Simulation summary

1. SbRuFe2O6 (space group R3): SevenNet-l3i5 (machine-learned potential) bulk elastic modulus 198 GPa
2. TiC (space group Fm$\bar{3}$m, #225), at the lattice parameters of VC: LDA bulk elastic modulus 456 GPa [experimental value: unstrained TiC (NaCl structure, Fm-3m): bulk modulus 242 GPa (from elastic constants)]
3. CsPbClI2 (space group Pmmm): PET-OMAD-S (machine-learned potential) bulk elastic modulus 17 GPa
4. Ti$_{2}$ZrHfSe$_{8}$ (space group Pm, #6): MACE-MPA-0+D3(BJ) (machine-learned potential) bulk elastic modulus 71 GPa
5. Al$_{6}$TaTi (space group Cmmm, #65): EAM (force field) bulk elastic modulus 96 GPa
6. face-centered cubic Au: GGA-PBE bulk elastic modulus 141 GPa [experimental value: bulk modulus 169 GPa (298 K)]
7. MoCrN$_{2}$ (space group P$\bar{3}$m1, #164): MACE-MPA-0 (machine-learned potential) bulk elastic modulus 411 GPa
8. WTa$_{2}$C$_{3}$ (space group Cmcm, #63): PET-OMat-S (machine-learned potential) bulk elastic modulus 324 GPa
9. alpha-Sn: GGA-PBEsol bulk elastic modulus 42 GPa [experimental value: bulk modulus 42.6 GPa (α (diamond cubic))]
10. Nb$_{2}$ScKO$_{6}$ (space group P4/mmm, #123): GGA-PBE bulk elastic modulus 180 GPa
11. Hf2SSe3 (space group P3m1): PBE+D3(BJ) bulk elastic modulus 37 GPa
12. TaSi$_{3}$C$_{4}$ (space group P3m1, #156): GFN1-xTB (tight binding) bulk elastic modulus 179 GPa
13. Fe2Co2PtNi3 (space group P4mm): EAM (force field) bulk elastic modulus 171 GPa
14. Ti$_{2}$V$_{3}$Ge$_{3}$ (space group P6$_{3}$/mcm, #193): PET-OMat-S (machine-learned potential) bulk elastic modulus 138 GPa
15. AlNiCoRu (space group F$\bar{4}$3m, #216): PET-OMat-S (machine-learned potential) bulk elastic modulus 188 GPa
16. Pd$_{6}$CoMn (space group P4/mmm, #123): MACE-MPA-0 (machine-learned potential) bulk elastic modulus 149 GPa
17. Pb5S2Se3 (space group R-3m): PET-OMat-S (machine-learned potential) bulk elastic modulus 47 GPa
18. TiNb$_{2}$O$_{6}$ (space group P$\bar{3}$m1, #164): SevenNet-0 (machine-learned potential) bulk elastic modulus 202 GPa
19. ZrTa (space group Pm-3m): GGA-PBEsol bulk elastic modulus 141 GPa
20. AlKF$_{4}$ (space group I$\bar{4}$m2, #119): LDA bulk elastic modulus 36 GPa
21. SrSeO$_{3}$ (space group P2$_{1}$/m, #11): r2SCAN+rVV10 bulk elastic modulus 63 GPa
22. Ba2TiRuO6 (space group Fm-3m): SevenNet-0 (machine-learned potential) bulk elastic modulus 151 GPa
23. NbIr3 (space group Pm-3m): r2SCAN+rVV10 bulk elastic modulus 346 GPa
24. antifluorite Rb$_{2}$Se (space group Fm$\bar{3}$m, #225): GGA-PBEsol bulk elastic modulus 16 GPa